Sr2Sc2Bi2S(100) [I4/mmm, No. 139], 4.9 Å thick layer by LDA -> electron work function 2.13 eV
ScZr5Ru4(101) [P4/mmm, No. 123], 12.7 Å thick layer by PBEsol -> electron work function 3.86 eV
Fe6Co2N [I4/mmm], (101) surface, 8.2 Å film by r2SCAN -> electron work function 4.69 eV
CaRhPtGa2(100) [P4/nmm, No. 129], 6.4 Å thick layer by r2SCAN -> electron work function 4.14 eV
RuCo2Ag [P3m1], (11-20) surface, 7.9 Å film by mBEEF -> electron work function 4.30 eV
Ti3GeC(110) [Cmcm, No. 63], 6.0 Å thick layer by PBEsol -> electron work function 3.42 eV
Nb8Mo(100) [I4/mmm, No. 139], 9.8 Å thick layer by r2SCAN -> electron work function 3.62 eV
Mg3WRh4(100) [I4/mmm, No. 139], 10.9 Å thick layer by r²SCAN+D3(BJ)-ATM -> electron work function 4.44 eV
SnSe3(010) [P2_1/m, No. 11], 8.2 Å thick layer by PBEsol -> electron work function 5.03 eV
Ti3Ni3GeSi2(10-10) [P-62m, No. 189], 15.8 Å thick layer by HSE06 -> electron work function 3.52 eV
RuIn3, film, in (100) orientation,, ~10 Å thick by HSE06 (remark: doubtful: the cells may be in different spin or electronic states, so their differences needn't come from the stated change) -> electron work function 3.98 eV
CoNiSi(110) [Pnma, No. 62], 5.9 Å thick layer by PBEsol -> electron work function 4.94 eV
Ti3Ru3Ni2Al2(010) [Amm2, No. 38], 6.2 Å thick layer by HSEsol -> electron work function 4.60 eV
Ti4In3, film, in (0001) orientation,, thickness ≈ 12 Å, indexed as {0001} in the underlying hexagonal cell, Zn substituted for the outermost In by HISS -> electron work function 3.98 eV
PdNiCu2(11-20) [R-3m, No. 166], 3.9 Å thick layer by HSEsol (remark: doubtful) -> electron work function 4.54 eV
C14 ZrV2(10-10), 13.4 Å thick layer by PBEsol -> electron work function 3.73 eV
Ni3Si4(11-20) [R-3m, No. 166], 5.4 Å thick layer by PBEsol -> electron work function 4.94 eV
TiMo2, film, in (110) orientation,, ~11 Å thick by optB88-vdW -> electron work function 4.47 eV
Hf6N5(110) [C2/m, No. 12], 4.6 Å thick layer by r2SCAN -> electron work function 3.64 eV
SnTe5, (100) film, about 11 Å thick by HSE06 -> electron work function 5.18 eV
FrSnAs [P63mc], (10-10) surface, 11.0 Å film by BEEF-vdW (remark: doubtful) -> electron work function 2.96 eV
SrIrBN [P4/nmm], (100) surface, 16.9 Å film by optB88-vdW -> electron work function 3.32 eV
BaLa2Se3(10-10) [P-3m1, No. 164], 11.3 Å thick layer by r²SCAN+rVV10 -> electron work function 3.39 eV
Ru4RhAl5(110) [P4/m, No. 83], 9.4 Å thick layer by HSE06 -> electron work function 4.14 eV
RuRh2Pt6(100) [C2/m, No. 12], 8.2 Å thick layer by LDA -> electron work function 5.50 eV
HfPtCuIn(110) [F-43m, No. 216], 6.8 Å thick layer by PBEsol -> electron work function 4.38 eV
TiPt2, film, in (010) orientation,, approx. thickness 8 Å, Ag instead of the outermost Pt by LDA (remark: doubtful) -> electron work function 4.52 eV
Sc5CO5 [C2/m], (100) surface, 4.7 Å film by AM05 -> electron work function 2.12 eV
Au4Zn(10-11) [R-3m, No. 166], 10.0 Å thick layer by r²SCAN+SOC -> electron work function 4.84 eV
BaNi2Si(10-10) [P6_3/mmc, No. 194], 13.9 Å thick layer by HSE06 -> electron work function 2.80 eV
Ti2TaMn(110) [P4/mmm, No. 123], 4.2 Å thick layer by PBEsol -> electron work function 4.31 eV
La3SnSb2(100) [Immm, No. 71], 9.0 Å thick layer by PBEsol -> electron work function 3.63 eV